Calculated properties

At the r2SCAN+U+rVV10 level, VWCl6 (space group P-31m) shows a formation energy of -1.2 eV per atom.

At the r2SCAN+U level, NiPdO2 (space group Pmmm) shows a formation energy of -0.8 eV per atom.

According to PBEsol, Sc3C4 (space group I4/m) has a formation energy of -0.4 eV per atom.

At the r2SCAN level, FeCo2Si6 (space group P-3m1) shows a formation energy of -0.3 eV per atom.

At the r2SCAN level, Hf2B2N (space group R-3m) shows a formation energy of -1.4 eV per atom.

According to r2SCAN, InPb2Bi (space group I4/mmm) has a formation energy of 0.0 eV per atom.

According to r2SCAN, Ta9B8 (space group I-4m2) has a formation energy of -0.8 eV per atom.

According to r2SCAN+rVV10, Sr5Zr2Ti2NbN10 (space group P4) has a formation energy of -1.6 eV per atom.